Relaxed structures from a DFT study of interstitial O near the interface of monoclinic HfO2(001) on amorphous SiO2

They can include metastable forms and reference structures, such as a clean host or a free molecule. Learned potentials proposed many of the starting structures, and made any amorphous part.

A periodic cell (Hf50O179Si39, charge -1, net moment 1 μB), relaxed in r2SCAN:
268
Lattice="11.4649 0 0 0.1224 11.5557 0 0 0 26.6217" pbc="T T T"
O 10.508 1.827 0.137
O 0.543 4.077 0.083
O 2.893 8.634 0.128
O 7.948 8.816 0.134
O 3.467 11.314 0.105
O 1.175 6.728 0.215
O 6.197 4.153 0.32
O 2.802 2.292 0.537
O 9.66 5.3 0.544
O 0.603 9.313 0.549
O 7.471 0.225 0.696
O 5.459 6.99 0.83
Hf 5.689 11.395 0.75
Hf 3.543 6.772 1.019
Hf 10.009 9.016 1.01
Hf 0.803 2.237 1.255
Hf 7.792 4.483 1.278
Hf 4.773 3.187 1.417
Hf 9.148 0.784 1.454
Hf 0.162 5.586 1.617
Hf 2.44 10.104 1.583
Hf 6.847 7.969 1.719
O 1.216 0.316 1.791
O 8.34 2.681 1.837
O 3.641 4.873 1.761
O 5.885 9.709 1.914
O 10.647 7.347 2.013
O 5.521 1.446 2.397
O 10.164 10.688 2.427
O 7.792 6.157 2.499
O 0.954 3.778 2.566
O 3.335 8.367 2.6
O 8.642 8.674 2.745
O 10.848 1.76 2.767
O 6.329 4.021 2.845
O 1.747 6.289 2.803
O 3.915 10.982 2.777
O 3.604 2.861 3.267
O 10.398 5.135 3.289
O 1.297 9.753 3.303
O 8.214 0.582 3.366
O 5.957 7.595 3.557
Hf 0.249 0.014 3.683
Hf 7.192 2.314 3.745
Hf 2.67 4.621 3.719
Hf 9.528 6.978 3.748
Hf 4.884 9.36 3.787
Hf 4.027 1.057 4.072
Hf 8.696 10.293 4.143
Hf 10.904 3.355 4.204
Hf 6.374 5.677 4.22
Hf 1.825 7.942 4.159
O 1.982 0.804 4.41
O 8.901 3.101 4.512
O 4.367 5.418 4.475
O 6.685 10.077 4.466
O 11.274 7.588 4.553
O 5.931 1.314 5.085
O 1.367 3.654 5.111
O 10.596 10.556 5.068
O 8.282 5.927 5.156
O 3.702 8.262 5.188
O 11.189 1.467 5.343
O 6.647 3.784 5.405
O 2.112 6.104 5.409
O 8.986 8.389 5.379
O 4.407 10.742 5.366
O 3.651 2.029 5.94
O 1.412 8.975 5.942
O 8.334 11.176 6.028
O 10.563 4.306 6.076
O 6.008 6.56 6.098
Hf 1.642 1.746 6.3
Hf 10.89 8.651 6.346
Hf 8.529 4.018 6.433
Hf 3.979 6.37 6.402
Hf 6.316 10.974 6.352
Hf 9.944 0.419 6.738
Hf 5.392 2.745 6.778
Hf 0.841 5.115 6.804
Hf 7.748 7.348 6.816
Hf 3.15 9.675 6.78
O 8.842 2.105 7.022
O 4.379 4.52 7.121
O 6.709 9.099 7.085
O 2.161 11.457 7.051
O 11.328 6.879 7.197
O 6.266 1.035 7.731
O 1.688 3.362 7.707
O 10.946 10.263 7.675
O 8.636 5.665 7.8
O 4.056 7.976 7.791
O 0.122 1.319 7.926
O 7.026 3.643 8.001
O 2.513 5.965 8.026
O 9.387 8.211 8.034
O 4.816 10.537 7.956
O 2.064 9.332 8.538
O 4.321 2.445 8.579
O 9.027 0.131 8.663
O 11.471 4.918 8.727
O 6.725 7.064 8.717
Hf 1.097 11.137 8.909
Hf 8.08 1.885 9.04
Hf 3.344 4.222 8.979
Hf 5.715 8.823 8.963
Hf 10.276 6.54 9.076
O 9.611 3.219 9.23
Hf 4.774 0.617 9.333
Hf 0.169 2.962 9.3
Hf 7.125 5.201 9.431
Hf 9.461 9.795 9.403
Hf 2.543 7.583 9.474
O 2.737 0.263 9.677
O 7.436 9.643 9.668
O 5.093 4.949 9.834
O 0.549 7.251 9.928
O 6.646 0.815 10.324
O 2.076 3.195 10.307
O 11.343 10.142 10.267
O 4.463 7.743 10.421
O 0.443 1.09 10.492
O 8.961 5.531 10.453
O 5.169 10.232 10.532
O 7.264 3.381 10.552
O 2.823 5.623 10.623
O 9.732 7.965 10.72
O 9.157 1.655 10.98
O 4.374 1.607 11.119
O 2.155 8.886 11.14
O 11.262 3.77 11.258
O 9.064 10.63 11.314
Hf 2.332 1.187 11.502
Hf 9.219 3.66 11.472
O 6.71 6.052 11.545
Hf 4.729 5.909 11.632
Hf 7.079 10.435 11.636
Hf 0.158 8.341 11.692
Hf 10.444 0.333 11.819
Hf 6.235 2.171 11.849
Hf 3.909 9.464 11.931
Hf 1.58 4.556 11.997
O 7.376 8.636 12.246
Hf 8.434 6.99 12.311
O 3.101 11.155 12.383
O 5.046 3.81 12.541
O 1.46 6.903 12.516
O 10.678 9.922 12.725
O 2.546 2.848 12.838
O 0.701 0.554 13.025
O 7.233 0.613 12.991
O 9.365 4.956 13.042
O 4.011 7.695 13.028
O 7.77 2.986 13.054
O 10.503 7.107 13.149
O 5.509 10.447 13.124
O 3.265 5.373 13.237
O 9.784 1.339 13.471
Si 4.005 3.031 13.542
Si 2.696 6.866 13.548
O 0.485 4.796 13.612
O 4.783 1.538 13.67
Si 8.27 1.635 13.825
Si 10.596 5.602 13.89
O 1.395 9.714 14.115
O 8.059 6.941 14.313
Si 5.147 11.534 14.265
Si 0.757 11.255 14.384
O 3.816 3.486 15.043
O 2.228 7.357 15.028
O 3.906 10.85 15.027
O 10.801 10.972 15.136
O 8.012 1.744 15.434
Si 1.468 8.724 15.44
O 6.034 0.181 15.504
O 1.547 0.395 15.545
O 10.428 5.422 15.505
O 8.856 9.136 15.578
Si 8.155 7.656 15.728
O 11.398 8.527 15.878
Si 10.286 9.718 16.02
Si 2.85 11.056 16.209
Si 6.731 1.355 16.352
O 6.687 7.829 16.377
Si 4.431 3.541 16.516
O 5.793 2.666 16.583
O 2.27 9.574 16.577
O 4.648 5.111 16.808
O 8.952 6.874 16.942
Si 10.203 5.861 17.037
O 3.35 0.267 17.476
O 3.293 2.941 17.493
O 10.222 10.207 17.549
O 11.519 6.612 17.618
O 4.489 7.685 17.636
O 7.08 0.753 17.816
Si 6.006 8.281 17.752
Si 4.104 6.133 17.938
O 6.21 9.868 17.877
O 2.525 5.989 18.118
O 9.968 4.667 18.164
Si 2.967 1.602 18.321
O 1.402 1.525 18.684
Si 1.121 6.369 18.792
Si 6.934 11.011 18.765
O 6.588 7.657 19.15
Si 9.982 10.497 19.104
O 4.869 5.667 19.285
O 8.379 10.573 19.378
O 10.607 0.315 19.499
O 3.921 1.645 19.609
Si 10.645 4.351 19.633
O 0.586 5.154 19.714
O 1.296 7.698 19.678
Si 0.278 1.402 19.845
O 10.954 2.798 19.913
O 10.678 9.324 19.988
O 5.872 11.284 19.957
Si 6.07 6.421 20.051
O 7.308 5.431 20.308
Si 0.678 8.894 20.542
O 1.742 10.129 20.48
Si 4.743 0.763 20.677
O 9.727 4.825 20.883
O 1.073 0.999 21.223
O 5.748 1.743 21.464
Si 8.273 4.996 21.53
O 5.437 6.834 21.497
O 3.587 0.027 21.577
Si 2.111 11.251 21.609
O 5.179 4.211 22.011
O 7.699 3.576 22.126
O 0.539 8.454 22.098
Si 6.193 2.996 22.36
Si 5.018 5.718 22.597
O 8.273 6.178 22.666
O 1.659 10.619 23.051
O 3.538 5.857 23.164
Si 0.723 9.322 23.451
O 6.043 2.44 23.882
O 6.009 5.838 23.87
Si 7.408 6.605 23.994
O 10.743 9.782 23.981
O 7.129 8.168 24.27
O 10.142 0.686 24.357
O 11.239 2.976 24.449
O 1.735 4.643 24.401
O 8.267 10.423 24.539
O 3.537 1.431 24.613
Si 3.235 5.171 24.614
O 1.346 8.416 24.63
O 10.742 5.502 24.778
Si 9.8 10.759 24.839
Si 4.822 2.418 24.925
O 4.178 3.89 24.956
Si 0.347 4.347 25.097
Si 11.102 1.599 25.239
O 8.179 6.02 25.295
Si 7.273 9.405 25.334
O 1.141 1.057 25.687
O 3.462 6.211 25.767
Si 9.711 6.217 25.796
O 5.945 10.19 25.763
Si 2.772 1.087 26.006
O 10.156 7.73 26.02
Si 1.391 8.218 26.23
O 5.247 1.821 26.39
O 9.982 10.759 26.451

A periodic cell (Hf50O179Si39, charge -1, net moment 1 μB), relaxed in r2SCAN:
268
Lattice="11.4649 0 0 0.1224 11.5557 0 0 0 26.6217" pbc="T T T"
O 10.487 1.835 0.112
O 0.522 4.084 0.063
O 2.869 8.649 0.108
O 7.923 8.84 0.123
O 3.441 11.323 0.097
O 1.16 6.734 0.214
O 6.136 4.171 0.305
O 2.763 2.299 0.515
O 9.631 5.298 0.54
O 0.573 9.312 0.529
O 7.442 0.249 0.634
Hf 5.665 11.409 0.708
O 5.44 7.014 0.771
Hf 3.53 6.783 0.974
Hf 9.979 9.021 0.994
Hf 0.768 2.235 1.239
Hf 7.742 4.495 1.25
Hf 9.111 0.791 1.418
Hf 4.715 3.198 1.401
Hf 0.12 5.586 1.601
Hf 2.395 10.103 1.57
Hf 6.806 7.992 1.696
O 1.181 0.319 1.785
O 8.293 2.689 1.804
O 3.593 4.898 1.754
O 5.835 9.731 1.895
O 10.615 7.357 2.007
O 5.459 1.446 2.365
O 10.118 10.691 2.407
O 7.733 6.168 2.469
O 0.9 3.774 2.555
O 3.278 8.355 2.58
O 8.6 8.673 2.732
O 10.8 1.748 2.75
O 6.278 4.022 2.824
O 1.668 6.277 2.828
O 3.846 10.971 2.788
O 3.533 2.858 3.24
O 10.321 5.124 3.244
O 8.134 0.566 3.298
O 1.237 9.743 3.286
O 5.877 7.587 3.511
Hf 0.2 0.008 3.676
Hf 7.128 2.3 3.701
Hf 2.603 4.622 3.719
Hf 9.481 6.976 3.728
Hf 4.821 9.356 3.771
Hf 3.957 1.058 4.048
Hf 8.652 10.305 4.118
Hf 10.847 3.356 4.174
Hf 6.304 5.69 4.189
Hf 1.762 7.936 4.152
O 1.922 0.788 4.421
O 8.839 3.055 4.495
O 4.307 5.396 4.478
O 6.637 10.043 4.457
O 11.214 7.566 4.568
O 5.851 1.321 5.035
O 1.301 3.642 5.112
O 8.209 5.934 5.12
O 10.538 10.558 5.06
O 3.636 8.257 5.174
O 11.138 1.476 5.351
O 6.585 3.784 5.385
O 2.052 6.085 5.423
O 8.936 8.391 5.38
O 4.356 10.733 5.361
O 3.578 2.043 5.916
O 1.348 8.974 5.935
O 8.266 11.284 5.944
O 10.483 4.378 5.969
O 5.942 6.582 6.063
Hf 1.575 1.733 6.318
Hf 6.26 10.96 6.318
Hf 8.461 4.056 6.36
Hf 3.911 6.356 6.399
Hf 10.835 8.617 6.364
Hf 9.891 0.417 6.734
Hf 5.303 2.751 6.731
Hf 0.759 5.06 6.809
Hf 7.687 7.345 6.807
Hf 3.085 9.663 6.777
O 8.931 2.223 7.1
O 4.347 4.53 7.144
O 6.685 9.115 7.091
O 2.117 11.45 7.065
O 11.306 6.856 7.231
O 6.187 1.047 7.649
O 1.639 3.344 7.726
O 10.869 10.267 7.669
O 8.562 5.645 7.77
O 3.984 7.953 7.777
O 4.763 10.518 7.949
O 0.077 1.285 7.973
O 6.995 3.627 7.992
O 9.337 8.185 8.038
O 2.433 5.91 8.051
O 8.825 0.091 8.531
O 1.991 9.305 8.533
O 4.261 2.431 8.55
O 11.148 4.713 8.618
O 6.65 7.033 8.685
Hf 7.894 1.88 8.91
Hf 1.049 11.118 8.935
Hf 3.303 4.204 9
Hf 5.653 8.806 8.958
Hf 10.218 6.512 9.092
Hf 4.68 0.606 9.316
Hf 0.137 2.898 9.41
Hf 9.385 9.83 9.378
Hf 7.09 5.206 9.452
Hf 2.487 7.553 9.474
O 2.674 0.25 9.692
O 7.381 9.537 9.701
O 9.605 2.514 9.808
O 5.073 4.885 9.87
O 0.525 7.089 9.922
O 6.576 0.853 10.225
O 2.02 3.164 10.326
O 11.253 10.107 10.254
O 8.935 5.443 10.405
O 4.432 7.723 10.4
O 7.314 3.314 10.538
O 5.124 10.226 10.527
O 0.407 0.991 10.606
O 2.811 5.601 10.659
O 9.688 7.933 10.741
O 4.299 1.595 11.098
O 2.121 8.807 11.127
O 8.958 10.928 11.115
O 11.244 3.931 11.24
O 6.693 6.085 11.533
Hf 2.28 1.191 11.56
Hf 9.178 3.594 11.629
Hf 7.045 10.435 11.605
Hf 4.696 5.9 11.654
Hf 0.122 8.229 11.733
Hf 6.152 2.197 11.816
Hf 3.859 9.452 11.926
Hf 10.687 11.486 11.979
Hf 1.537 4.577 12.053
O 7.485 8.713 12.338
Hf 8.412 7 12.358
O 3.01 11.12 12.373
O 5.005 3.831 12.529
O 9.737 1.849 12.617
O 1.46 6.875 12.635
O 7.144 0.641 12.786
O 11.132 9.775 12.796
O 2.524 2.873 12.866
O 7.66 2.924 13.043
O 4.023 7.686 13.013
O 9.297 4.946 13.097
O 5.452 10.457 13.112
O 0.708 0.651 13.215
O 10.472 7.043 13.173
O 3.284 5.375 13.299
O 4.746 1.549 13.639
Si 8.403 1.479 13.619
Si 3.987 3.055 13.562
Si 2.734 6.869 13.625
O 0.442 4.748 13.669
O 9.186 11.403 13.713
Si 10.553 5.556 13.939
Si 5.082 0.017 14.264
O 1.711 9.822 14.332
O 8.066 6.925 14.357
Si 0.941 11.286 14.523
O 3.859 3.488 15.073
O 2.379 7.391 15.123
O 4.055 10.952 15.189
O 10.945 11.014 15.217
O 8.252 1.779 15.264
O 6.235 0.268 15.352
O 10.378 5.352 15.543
Si 1.679 8.783 15.587
O 9.032 9.072 15.55
O 1.672 0.444 15.728
Si 8.244 7.656 15.761
O 0.126 8.586 15.965
Si 10.414 9.716 16.041
Si 6.962 1.435 16.191
O 6.005 2.752 16.426
O 6.79 7.888 16.413
Si 2.991 11.104 16.372
Si 4.611 3.582 16.483
O 4.764 5.169 16.758
O 2.466 9.6 16.766
O 9.016 6.871 16.994
Si 10.237 5.822 17.077
O 3.553 2.983 17.543
O 0.148 6.524 17.566
O 4.588 7.723 17.648
O 10.25 10.194 17.562
O 3.472 0.318 17.651
O 7.234 0.815 17.676
Si 6.096 8.342 17.778
Si 4.21 6.162 17.913
O 6.318 9.931 17.867
O 2.63 6.016 18.137
O 10.003 4.665 18.239
Si 3.098 1.71 18.404
O 1.513 1.719 18.699
Si 7.037 11.129 18.687
Si 1.196 6.359 18.772
Si 10.057 10.571 19.099
O 4.994 5.671 19.242
O 6.658 7.72 19.188
O 10.756 0.367 19.416
O 8.46 10.721 19.377
O 1.288 7.718 19.625
Si 10.712 4.371 19.698
O 0.662 5.165 19.727
Si 0.391 1.462 19.843
O 3.959 1.787 19.756
O 5.946 11.441 19.842
O 11.016 2.823 20.009
Si 6.148 6.451 20.049
O 10.72 9.405 20.019
O 7.392 5.476 20.331
Si 0.717 8.912 20.522
O 1.821 10.112 20.465
Si 4.821 0.807 20.698
O 9.802 4.864 20.95
O 1.185 0.992 21.201
O 5.46 6.83 21.481
O 5.843 1.708 21.555
Si 8.331 5.028 21.567
Si 2.203 11.231 21.589
O 3.809 11.536 21.555
O 5.213 4.198 21.984
O 0.578 8.456 22.076
O 7.744 3.61 22.161
Si 6.244 3.013 22.392
Si 5.026 5.705 22.564
O 8.296 6.203 22.709
O 1.719 10.609 23.031
O 3.535 5.838 23.112
Si 0.752 9.33 23.424
O 6.06 2.506 23.929
O 5.995 5.826 23.854
Si 7.383 6.607 24.007
O 10.774 9.811 23.952
O 10.117 0.697 24.337
O 7.092 8.167 24.271
O 11.236 2.98 24.425
O 1.692 4.697 24.368
O 8.273 10.402 24.504
O 3.527 1.437 24.596
Si 3.205 5.19 24.572
O 1.335 8.408 24.614
O 10.689 5.494 24.767
Si 9.801 10.758 24.81
Si 4.799 2.443 24.919
O 4.12 3.899 24.942
Si 0.32 4.359 25.077
Si 11.085 1.605 25.214
O 8.128 6.024 25.327
Si 7.258 9.416 25.312
O 1.119 1.051 25.664
O 3.439 6.239 25.718
O 5.929 10.209 25.725
Si 9.673 6.215 25.792
Si 2.75 1.091 25.983
O 10.124 7.727 26.009
Si 1.37 8.22 26.213
O 5.207 1.837 26.384
O 9.967 10.761 26.427

A periodic cell (Hf50O179Si39, charge -2), relaxed in r2SCAN:
268
Lattice="11.4649 0 0 0.1224 11.5557 0 0 0 26.6217" pbc="T T T"
O 10.504 1.826 0.115
O 0.526 4.076 0.062
O 2.884 8.636 0.105
O 7.938 8.818 0.107
O 3.465 11.319 0.085
O 1.161 6.729 0.192
O 6.202 4.164 0.301
O 2.794 2.295 0.512
O 9.637 5.309 0.495
O 0.594 9.312 0.524
O 7.465 0.238 0.638
Hf 5.689 11.402 0.724
O 5.443 7.011 0.79
Hf 3.532 6.775 1.006
Hf 10.003 9.011 0.993
Hf 0.795 2.227 1.235
Hf 7.797 4.478 1.263
Hf 9.139 0.773 1.425
Hf 4.772 3.191 1.395
Hf 0.147 5.581 1.591
Hf 2.432 10.1 1.568
O 3.641 4.873 1.74
Hf 6.836 7.971 1.693
O 1.213 0.31 1.768
O 8.339 2.671 1.809
O 5.889 9.723 1.897
O 10.642 7.346 1.99
O 5.507 1.437 2.358
O 10.158 10.678 2.404
O 0.945 3.77 2.542
O 7.772 6.159 2.464
O 3.324 8.362 2.576
O 10.839 1.741 2.74
O 8.635 8.665 2.727
O 6.326 4.008 2.825
O 1.733 6.279 2.775
O 3.902 10.971 2.768
O 3.602 2.857 3.245
O 10.356 5.114 3.223
O 8.177 0.554 3.305
O 1.286 9.744 3.281
O 5.931 7.586 3.514
Hf 0.242 0.007 3.673
Hf 7.18 2.294 3.715
Hf 2.657 4.617 3.702
Hf 9.522 6.975 3.733
Hf 4.877 9.355 3.77
Hf 4.013 1.052 4.054
Hf 1.81 7.931 4.147
Hf 8.699 10.291 4.129
Hf 10.897 3.348 4.17
Hf 6.361 5.682 4.193
O 1.975 0.801 4.385
O 4.36 5.405 4.446
O 8.891 3.05 4.486
O 11.263 7.564 4.545
O 6.688 10.032 4.468
O 5.917 1.312 5.05
O 10.59 10.553 5.047
O 1.358 3.636 5.085
O 8.266 5.929 5.109
O 3.693 8.251 5.157
O 11.185 1.467 5.328
O 6.643 3.779 5.386
O 2.104 6.083 5.379
O 8.991 8.39 5.378
O 4.416 10.73 5.357
O 3.644 2.014 5.925
O 1.409 8.951 5.925
O 10.54 4.365 5.956
O 8.321 11.259 5.96
O 6 6.577 6.059
Hf 1.63 1.73 6.297
Hf 6.318 10.945 6.342
Hf 8.518 4.041 6.368
Hf 3.967 6.355 6.379
Hf 10.889 8.625 6.367
Hf 9.944 0.411 6.746
Hf 5.373 2.733 6.752
Hf 0.823 5.064 6.789
Hf 7.736 7.351 6.825
Hf 3.153 9.65 6.768
O 2.155 11.426 6.997
O 8.963 2.2 7.087
O 4.401 4.509 7.086
O 6.752 9.124 7.115
O 11.365 6.861 7.21
O 10.938 10.27 7.642
O 6.271 1.016 7.698
O 1.704 3.339 7.68
O 8.618 5.642 7.746
O 4.053 7.942 7.752
O 0.142 1.289 7.924
O 7.066 3.611 7.998
O 2.496 5.899 7.997
O 4.822 10.511 7.971
O 9.395 8.19 8.05
O 2.074 9.319 8.513
O 8.91 0.094 8.582
O 4.391 2.446 8.577
O 11.23 4.729 8.586
O 6.742 7.06 8.691
Hf 1.148 11.131 8.886
Hf 7.95 1.878 8.952
Hf 3.407 4.217 8.974
Hf 5.703 8.824 9.021
Hf 10.287 6.514 9.093
Hf 0.214 2.91 9.346
Hf 4.793 0.589 9.364
Hf 7.18 5.212 9.447
Hf 2.564 7.534 9.445
Hf 9.41 9.813 9.432
O 2.767 0.387 9.562
O 9.678 2.575 9.711
O 5.167 4.926 9.782
O 7.405 9.578 9.772
O 0.583 7.055 9.923
O 11.336 10.134 10.189
O 2.092 3.207 10.254
O 6.694 0.845 10.351
O 9.041 5.411 10.36
O 4.486 7.737 10.353
O 0.513 1.025 10.52
O 7.385 3.311 10.587
O 2.915 5.608 10.608
O 5.136 10.246 10.623
O 9.754 7.942 10.76
O 2.169 8.731 11.049
O 4.411 1.591 11.131
O 11.312 3.868 11.211
O 9.042 10.794 11.232
O 6.801 6.15 11.448
Hf 2.394 1.312 11.467
Hf 9.271 3.543 11.601
Hf 4.79 5.938 11.609
Hf 7.085 10.51 11.727
Hf 0.228 8.207 11.769
Hf 10.866 11.482 11.83
Hf 6.268 2.188 11.975
Hf 1.563 4.631 12.011
Hf 3.761 9.469 12.05
O 2.731 11.107 12.131
O 9.524 1.607 12.332
Hf 8.453 7.039 12.356
O 7.49 8.765 12.441
O 5.155 3.981 12.459
O 1.558 6.72 12.567
O 11.207 9.787 12.741
O 2.605 2.972 12.781
O 4.22 7.522 12.933
O 7.329 0.633 13.02
O 9.373 4.992 13.009
O 7.781 3.059 13.156
O 10.545 7.071 13.202
O 5.219 10.7 13.203
O 0.455 0.813 13.275
O 3.359 5.303 13.304
Si 3.979 3.49 13.522
O 4.892 1.887 13.618
O 0.463 4.698 13.647
Si 2.805 6.957 13.624
O 2.308 8.877 13.651
Si 8.508 1.728 13.845
Si 10.609 5.557 13.908
Si 4.731 0.346 14.241
O 8 6.858 14.322
O 3.172 0.29 14.67
Si 11.183 0.819 14.713
O 9.999 1.919 14.695
O 10.439 11.002 15
O 3.76 3.547 15.1
O 2.422 7.154 15.239
Si 1.783 8.7 15.18
O 7.741 1.646 15.336
O 10.405 5.403 15.514
O 0.193 8.667 15.482
O 5.561 0.299 15.623
O 9.015 8.896 15.632
Si 8.119 7.542 15.753
O 0.885 0.781 15.869
Si 10.413 9.648 15.868
Si 2.42 11.531 15.977
O 2.316 9.91 16.125
Si 6.531 1.4 16.319
O 6.657 7.883 16.352
Si 4.411 3.676 16.546
O 5.758 2.802 16.65
O 4.641 5.258 16.776
Si 10.107 5.77 17.045
O 8.755 6.64 16.975
O 3.063 0.498 17.298
O 10.499 10.05 17.446
O 3.295 3.156 17.595
O 11.336 6.66 17.642
O 4.41 7.799 17.601
Si 5.947 8.338 17.711
O 6.96 0.806 17.775
O 6.166 9.917 17.842
Si 4.001 6.247 17.88
O 2.419 6.072 18.021
O 9.961 4.536 18.133
Si 2.93 1.756 18.293
Si 1.02 6.376 18.738
Si 6.952 11.04 18.691
O 1.411 1.817 18.802
Si 10.08 10.49 18.932
O 6.511 7.7 19.114
O 8.464 10.595 19.119
O 10.69 0.332 19.301
O 4.716 5.783 19.267
O 3.995 1.55 19.475
Si 10.604 4.313 19.627
O 0.551 5.113 19.645
O 1.217 7.669 19.67
Si 0.257 1.439 19.853
Si 5.973 6.467 20.006
O 10.673 9.388 19.976
O 5.992 11.265 19.99
O 10.846 2.777 20.056
O 7.199 5.449 20.244
Si 0.651 8.894 20.521
O 1.768 10.083 20.453
Si 4.779 0.732 20.609
O 9.658 4.902 20.806
O 1.026 0.932 21.214
O 5.708 1.771 21.416
Si 8.198 5.04 21.448
O 3.594 0.023 21.504
O 5.391 6.867 21.481
Si 2.124 11.22 21.566
O 5.13 4.234 21.985
O 7.653 3.615 22.063
O 0.507 8.459 22.08
Si 6.154 3.019 22.311
Si 4.982 5.742 22.572
O 8.211 6.223 22.584
O 1.699 10.591 23.022
O 3.507 5.877 23.154
Si 0.731 9.32 23.428
O 6.025 2.454 23.835
O 5.982 5.855 23.84
Si 7.382 6.626 23.939
O 10.763 9.802 23.972
O 7.104 8.185 24.236
O 10.128 0.693 24.34
O 11.219 2.981 24.427
O 1.731 4.62 24.384
O 8.271 10.417 24.513
O 3.529 1.438 24.588
Si 3.222 5.173 24.598
O 1.343 8.404 24.606
O 10.75 5.516 24.746
Si 9.8 10.762 24.822
Si 4.816 2.426 24.893
O 4.177 3.9 24.932
Si 0.337 4.347 25.076
Si 11.095 1.603 25.217
O 8.184 6.033 25.214
Si 7.265 9.411 25.308
O 1.135 1.061 25.659
Si 9.701 6.228 25.749
O 5.937 10.197 25.733
O 3.44 6.208 25.755
Si 2.768 1.09 25.983
O 10.146 7.738 25.989
Si 1.384 8.217 26.208
O 5.245 1.833 26.357
O 9.976 10.761 26.434
